compound; theory; remark; result
non-crystalline (HfO2)0.53(TiO2)0.25(SiO2)0.22; r2SCAN+rVV10; a learned potential made the glass; "harmonic specific heat at 100 K 0.144 J/g·K; harmonic specific heat at 150 K 0.221 J/g·K; harmonic specific heat at 200 K 0.282 J/g·K; harmonic specific heat at 250 K 0.330 J/g·K; harmonic specific heat at 300 K 0.367 J/g·K; harmonic specific heat at 400 K 0.416 J/g·K"
amorphous Si41Ca25B19Al15 oxide; r2SCAN+rVV10; a learned potential made the glass; "harmonic specific heat at 500 K 0.973 J/g·K; harmonic specific heat at 600 K 1.03 J/g·K"
non-crystalline In13Ge10Te16Se61; r2SCAN+rVV10; a learned potential made the glass; "harmonic specific heat at 100 K 0.202 J/g·K; harmonic specific heat at 150 K 0.235 J/g·K; harmonic specific heat at 200 K 0.250 J/g·K; harmonic specific heat at 250 K 0.259 J/g·K; harmonic specific heat at 300 K 0.263 J/g·K; harmonic specific heat at 400 K 0.268 J/g·K"
non-crystalline Al0.73La0.27O0.644N0.571; r2SCAN+rVV10; a learned potential made the glass; "harmonic specific heat at 100 K 0.182 J/g·K; harmonic specific heat at 150 K 0.288 J/g·K; harmonic specific heat at 200 K 0.378 J/g·K; harmonic specific heat at 250 K 0.451 J/g·K; harmonic specific heat at 300 K 0.507 J/g·K; harmonic specific heat at 400 K 0.583 J/g·K"
amorphous Ge8Sb2Te11; r2SCAN+rVV10; a learned potential made the glass; "harmonic specific heat at 100 K 0.189 J/g·K; harmonic specific heat at 150 K 0.211 J/g·K; harmonic specific heat at 200 K 0.221 J/g·K; harmonic specific heat at 250 K 0.226 J/g·K; harmonic specific heat at 300 K 0.228 J/g·K; harmonic specific heat at 400 K 0.231 J/g·K"
amorphous Al84Nb16 oxide; r2SCAN+rVV10; a learned potential made the glass; "harmonic specific heat at 500 K 0.872 J/g·K; harmonic specific heat at 600 K 0.916 J/g·K"
non-crystalline Ge24As36Te40; r2SCAN+rVV10; a learned potential made the glass; "harmonic specific heat at 500 K 0.257 J/g·K; harmonic specific heat at 600 K 0.258 J/g·K"
non-crystalline (Al2O3)0.399(SrO)0.601; r2SCAN+rVV10; a learned potential made the glass; "harmonic specific heat at 500 K 0.674 J/g·K; harmonic specific heat at 600 K 0.701 J/g·K"
non-crystalline AlO0.644N0.571; r2SCAN+rVV10; a learned potential made the glass; "harmonic specific heat at 500 K 1.01 J/g·K; harmonic specific heat at 600 K 1.06 J/g·K"
non-crystalline (Ga2O3)0.481(ZnO)0.519; r2SCAN+rVV10; a learned potential made the glass; "harmonic specific heat at 100 K 0.219 J/g·K; harmonic specific heat at 150 K 0.317 J/g·K; harmonic specific heat at 200 K 0.392 J/g·K; harmonic specific heat at 250 K 0.450 J/g·K; harmonic specific heat at 300 K 0.492 J/g·K; harmonic specific heat at 400 K 0.547 J/g·K"
non-crystalline Hf0.89Al0.11O1.748N0.132; r2SCAN+rVV10; a learned potential made the glass; "harmonic specific heat at 100 K 0.116 J/g·K; harmonic specific heat at 150 K 0.173 J/g·K; harmonic specific heat at 200 K 0.219 J/g·K; harmonic specific heat at 250 K 0.254 J/g·K; harmonic specific heat at 300 K 0.280 J/g·K; harmonic specific heat at 400 K 0.314 J/g·K"
non-crystalline (HfO2)0.691(SiO2)0.262(Al2O3)0.047; r2SCAN+rVV10; a learned potential made the glass; "harmonic specific heat at 100 K 0.132 J/g·K; harmonic specific heat at 150 K 0.199 J/g·K; harmonic specific heat at 200 K 0.253 J/g·K; harmonic specific heat at 250 K 0.295 J/g·K; harmonic specific heat at 300 K 0.328 J/g·K; harmonic specific heat at 400 K 0.373 J/g·K"
a-Co72Ta10Si18; DFT-r2SCAN; a learned potential made the glass; "harmonic specific heat at 100 K 0.196 J/g·K; harmonic specific heat at 150 K 0.269 J/g·K; harmonic specific heat at 200 K 0.308 J/g·K; harmonic specific heat at 250 K 0.331 J/g·K; harmonic specific heat at 300 K 0.344 J/g·K; harmonic specific heat at 400 K 0.359 J/g·K"
non-crystalline Si13C43N15H29 (at.%, 1.940 g/cc); r2SCAN+rVV10; a learned potential made the glass; "harmonic specific heat at 100 K 0.240 J/g·K; harmonic specific heat at 150 K 0.413 J/g·K; harmonic specific heat at 200 K 0.582 J/g·K; harmonic specific heat at 250 K 0.743 J/g·K; harmonic specific heat at 300 K 0.892 J/g·K; harmonic specific heat at 400 K 1.15 J/g·K"
non-crystalline Ge12Si21Te38Se29; r2SCAN+rVV10; a learned potential made the glass; "harmonic specific heat at 500 K 0.281 J/g·K; harmonic specific heat at 600 K 0.284 J/g·K"
amorphous As21Ge21S58; r2SCAN+rVV10; a learned potential made the glass; "harmonic specific heat at 100 K 0.266 J/g·K; harmonic specific heat at 150 K 0.349 J/g·K; harmonic specific heat at 200 K 0.399 J/g·K; harmonic specific heat at 250 K 0.430 J/g·K; harmonic specific heat at 300 K 0.450 J/g·K; harmonic specific heat at 400 K 0.471 J/g·K"
non-crystalline (B2O3)0.527(MgO)0.321(SiO2)0.153; r2SCAN+rVV10; a learned potential made the glass; "harmonic specific heat at 500 K 1.17 J/g·K; harmonic specific heat at 600 K 1.26 J/g·K"
amorphous Ni75B25; DFT-r2SCAN; a learned potential made the glass; "harmonic specific heat at 100 K 0.224 J/g·K; harmonic specific heat at 150 K 0.322 J/g·K; harmonic specific heat at 200 K 0.384 J/g·K; harmonic specific heat at 250 K 0.424 J/g·K; harmonic specific heat at 300 K 0.450 J/g·K; harmonic specific heat at 400 K 0.482 J/g·K"
amorphous Si55N28C12H5 at 2.424 g/cm³; r2SCAN+rVV10; a learned potential made the glass; "harmonic specific heat at 500 K 0.966 J/g·K; harmonic specific heat at 600 K 1.02 J/g·K"
amorphous Si62Ca29Zr9 oxide; r2SCAN+rVV10; a learned potential made the glass; "harmonic specific heat at 500 K 0.861 J/g·K; harmonic specific heat at 600 K 0.907 J/g·K"
a-Zr62Nb22Si6P10; DFT-r2SCAN; a learned potential made the glass; "harmonic specific heat at 500 K 0.298 J/g·K; harmonic specific heat at 600 K 0.300 J/g·K"
amorphous Si81La19 oxynitride with 16% N; r2SCAN+rVV10; a learned potential made the glass; "harmonic specific heat at 100 K 0.211 J/g·K; harmonic specific heat at 150 K 0.322 J/g·K; harmonic specific heat at 200 K 0.415 J/g·K; harmonic specific heat at 250 K 0.493 J/g·K; harmonic specific heat at 300 K 0.557 J/g·K; harmonic specific heat at 400 K 0.654 J/g·K"
non-crystalline (HfO2)0.807(Al2O3)0.091(Ta2O5)0.045(ZrO2)0.057; r2SCAN+rVV10; a learned potential made the glass; "harmonic specific heat at 100 K 0.122 J/g·K; harmonic specific heat at 150 K 0.184 J/g·K; harmonic specific heat at 200 K 0.234 J/g·K; harmonic specific heat at 250 K 0.272 J/g·K; harmonic specific heat at 300 K 0.300 J/g·K; harmonic specific heat at 400 K 0.338 J/g·K"
non-crystalline Si0.72B0.28O0.726N0.756; r2SCAN+rVV10; a learned potential made the glass; "harmonic specific heat at 100 K 0.214 J/g·K; harmonic specific heat at 150 K 0.369 J/g·K; harmonic specific heat at 200 K 0.510 J/g·K; harmonic specific heat at 250 K 0.634 J/g·K; harmonic specific heat at 300 K 0.741 J/g·K; harmonic specific heat at 400 K 0.907 J/g·K"
non-crystalline Ga27Si19Sb8Te46; r2SCAN+rVV10; a learned potential made the glass; "harmonic specific heat at 100 K 0.185 J/g·K; harmonic specific heat at 150 K 0.219 J/g·K; harmonic specific heat at 200 K 0.237 J/g·K; harmonic specific heat at 250 K 0.247 J/g·K; harmonic specific heat at 300 K 0.253 J/g·K; harmonic specific heat at 400 K 0.260 J/g·K"
non-crystalline Ge29Si21Te42Se8; r2SCAN+rVV10; a learned potential made the glass; "harmonic specific heat at 100 K 0.192 J/g·K; harmonic specific heat at 150 K 0.228 J/g·K; harmonic specific heat at 200 K 0.248 J/g·K; harmonic specific heat at 250 K 0.260 J/g·K; harmonic specific heat at 300 K 0.267 J/g·K; harmonic specific heat at 400 K 0.275 J/g·K"
a-Co38Ni32B30; DFT-r2SCAN; a learned potential made the glass; "harmonic specific heat at 100 K 0.224 J/g·K; harmonic specific heat at 150 K 0.326 J/g·K; harmonic specific heat at 200 K 0.392 J/g·K; harmonic specific heat at 250 K 0.436 J/g·K; harmonic specific heat at 300 K 0.466 J/g·K; harmonic specific heat at 400 K 0.502 J/g·K"
amorphous Ge16Se75S9; r2SCAN+rVV10; a learned potential made the glass; "harmonic specific heat at 500 K 0.330 J/g·K; harmonic specific heat at 600 K 0.333 J/g·K"
non-crystalline Si18Te82; r2SCAN+rVV10; a learned potential made the glass; "harmonic specific heat at 500 K 0.223 J/g·K; harmonic specific heat at 600 K 0.224 J/g·K"
non-crystalline (SiO2)0.84(SrO)0.16; r2SCAN+rVV10; a learned potential made the glass; "harmonic specific heat at 500 K 0.842 J/g·K; harmonic specific heat at 600 K 0.894 J/g·K"
non-crystalline (Al2O3)0.418(SrO)0.44(SiO2)0.142; r2SCAN+rVV10; a learned potential made the glass; "harmonic specific heat at 500 K 0.744 J/g·K; harmonic specific heat at 600 K 0.778 J/g·K"
amorphous Si71Y29 oxynitride with 39% N; r2SCAN+rVV10; a learned potential made the glass; "harmonic specific heat at 500 K 0.745 J/g·K; harmonic specific heat at 600 K 0.789 J/g·K"